r2SCAN+D3(BJ) predicts that Zr3S2Se4 (P-3m1) has a mean atomic volume of 24.6 Å³ per atom.